Computed values

r2SCAN meta-GGA run on ZnSiAsP (space group I2_12_12_1) finished: electron mass parallel to the c-axis = 0.28 m0, electron effective mass along the b axis = 0.37 m0, a-axis electron effective mass = 1.0 m0